anatase O₂Ti, interstitial Be atom, in the lowest-energy configuration along its migration path
functional: DFT-r2SCAN
remark: not checked against measurements
relaxation volume (charge +2, Fermi level at the valence band top): 5.0 Å³
relaxation volume (charge +2, Fermi level at the conduction band bottom): 3.9 Å³

a free-standing (100) film of 6 cation layers cut from polar orthorhombic (Pca21) Hf0.5Zr0.5O2, polar axis c, Hf and Zr in alternate planes, 1×2 cell, bare, doped with 2 Sc for Hf and 1 O vacancy per 51 Å² cell, dopants in the outermost cation layer at the face with the lower vacuum level before doping
functional: LDA on r²SCAN+rVV10 geometries
remark: the same calculation in r2SCAN+rVV10 missed its lab check; the doped film is only metastable with the dopants in the middle; includes a rearrangement of a face with the dopants in the middle
segregation energy from the film's middle (negative if favorable): -0.707 eV per Sc

Si-I, complex of substitutional B and substitutional N, net spin moment: 0 μB for charge 0, 1 μB for charge -1
functional: DFT-r2SCAN
remark: such values missed their lab check
emission width at 0 K (hole capture at charge -1): 0.12 eV

bare monoclinic HfO2(-111), Ti atom (in I3Ti; bonded to 3 I, and to 2 O of the surface) of reacted TiI4 (split into I3Ti (on Hf and O) and I (on Hf)), coverage 0.76 per nm²
functional: HSE06 ΔSCF on r²SCAN+rVV10 geometries
remark: its lab check passed, but had no case like this; its calibration, in a metal, may not carry over; other products may be lower; less sure, as electrons probably drifted into a level that the hole pulls down; less sure for a transition metal in a compound
core-level Ti 2p3/2 binding energy (from the vacuum level of the adsorbate-free surface, calibrated to one measured line): 462.41 eV

amorphous indium-gallium oxide (3:1 In:Ga), O atom (of a hydroxyl; neighbours Ga at 2.05 Å (which has 6 O), In at 2.15 Å (6 O); H at 0.973 Å; 0.97 Å from the defect) at interstitial H (charge +1; as a hydroxyl; nearest metals Ga at 2.2 Å, In at 2.6 Å, In at 3.0 Å, Ga at 3.1 Å and In at 3.2 Å)
functional: r²SCAN with half a core hole
remark: such values missed their lab check; a learned potential made the glass
shift of the onset of the O K-edge absorption (relative to the same atom without the defect): 2.37 eV
shift of the centroid of the O K-edge absorption (relative to the same atom without the defect): 1.44 eV

gaseous GeMe2, name: dimethylgermanium
functional: binary-encounter-Bethe (BEB) theory on G0W0 levels//ωB97X-D3(BJ)
remark: not checked against measurements; a structure keeps a stray imaginary mode
total electron-impact ionization cross section at 70 eV: 10.8 Å²
total electron-impact ionization cross section at 100 eV: 10.1 Å²
total electron-impact ionization cross section at 200 eV: 7.59 Å²
total electron-impact ionization cross section at 500 eV: 4.27 Å²
total electron-impact ionization cross section at 1000 eV: 2.54 Å²

amorphous SiO2 with 4.1 OH per nm², reaction O-H* + O-Ti(C5Me5)(OMe)2* → (O)2Ti(C5Me5)(OMe)* + MeOH (later ligand exchange; following O-H* + Ti(C5Me5)(OMe)3 → O-Ti(C5Me5)(OMe)2* + MeOH; the grafted Ti is bonded to one O of the surface), 1.45 nm² cell
functional: RPBE//r²SCAN+rVV10
remark: not checked against measurements; may be largely strain; one patch of a glass that a learned potential made
reaction energy (to the separated products): 0.37 eV
reaction energy (to the adsorbed products, before desorption): 1.17 eV
desorption energy of the gaseous product: -0.80 eV

BiSbTe3 (P2/m), interstitial Zn, an ordered alloy
functional: DD-RSH-CAM
distance from the Zn atom to its nearest neighbour, Te (charge +2): 2.59 Å
distance from the Zn atom to its nearest neighbour, Sb (charge 0): 2.65 Å

Ce-alloyed polar Pca2₁ ZrO₂ with Ce on 12.5% of cation sites, biaxially strained (-2%) (001) film, single Zr₂₈Ce₄O₆₄ SQS, coherent polarization reversal through the tetragonal structure
functional: HSE06 on r²SCAN+rVV10 geometries
computed band gap (at the transition state): 4.1 eV

the aqueous cleavage of the Si-N bond of Si(NH2)3-NHSiH3 (a cluster model of silicon nitride) by HF with H3PO4, 3 further explicit waters, etchant at 1 mol/L, its parts already together, associative path
functional: ωB97M-V/SMD//B3LYP-D4
remark: this method missed its lab check
Gibbs energy of the fifth transition state relative to the separated reactants (Si-N breaks, 25 °C): -78.4 kJ/mol

reaction NiCp(NO)* → Ni(Cp)* + NO* on Si-terminated NiSi2(111) precovered with 5.2 CH3 per nm², simulation cell of 1.15 nm² in the surface plane
functional: r²SCAN+rVV10//rev-vdW-DF2
remark: the same calculation in rev-vdW-DF2 missed its lab check on clean surfaces' barriers
activation barrier from the adsorbed reactant: 0.64 eV
energy of the transition state relative to the gas-phase reactant: -0.69 eV

β-Ga2O3 (C2/m), Pt on Ga's site, charge 0, spin 1/2, on the Ga site with 6 O at a mean 2.00 Å, about C1 symmetry, nucleus: Pt with 6 O at 2.01 to 2.29 Å, part of the defect and with the most spin
functional: PBEsol on HSE06 geometries
net spin on the atom (in its Voronoi cell): 0.566 electrons

reaction IrCp(CO)2* → Ir(cyclo[CCHCHCHCH])(CO)2* + H* on Ir(100)
functional: harmonic transition-state theory on RPBE//rev-vdW-DF2
remark: an adsorbate's ring lies on the surface, and has nearly left its metal; it probably has a faster way to split
log10 of the forward rate constant in s⁻¹ (200 °C): 6.7
log10 of the forward rate constant in s⁻¹ (300 °C): 7.8
log10 of the forward rate constant in s⁻¹ (400 °C): 8.6
log10 of the backward rate constant in s⁻¹ (300 °C, per site at unit coverages): 1.2

hydrogenated amorphous SiC with 42 atomic percent hydrogen (simulated as Si₄₀C₄₄H₆₀), reaction Si-CH3 + CH3OH → Si-OCH3 + CH4 of one molecule with one Si-CH3 bond, site: one bond selected for low TS energy, length: 1.85 Å, attacked Si neighbours: 4 C, leaving C neighbours: 3 H + 1 Si, angles to the bond at C: 105°, 111°, 116°
functional: transition-state theory on r²SCAN+rVV10
remark: not checked against measurements; the glass is a bond-switching model; may be several orders of magnitude too high; no tunnelling or back reaction
log10 of the rate constant in s⁻¹ (once the molecule is beside the bond, 25 °C): -10.2
log10 of the rate per bond in s⁻¹ (in equilibrium with the gas at 1 bar, 25 °C): -22.3

W/Hf(0001) (single adatom)
functional: transition-state theory on RPBE with PBEsol's prefactor
remark: the same calculation in r2SCAN+rVV10 missed its lab check on barriers; the program warned about an electronic state; functionals disagree on its spin; the slab's magnetism may be an artefact; only a scale, as the barrier is under 3 kT
rate per path of hopping in the easiest direction (250 °C): 1.1e+11 s⁻¹
rate per path of hopping in the easiest direction (400 °C): 2.1e+11 s⁻¹

hydroxylated monoclinic ZrO2(001), with 7.5 bridging OH per nm², band of the Mo-O stretch of O bonded to Mo and Zr (one mode per cell) at the reacting site after the step O-H* + MoO2Cl2 → O-MoO2Cl* + HCl, 1.1 nm² cell
functional: DFT-PBEsol
remark: the product may have lower forms
mean length of the stretching bonds: 1.753 Å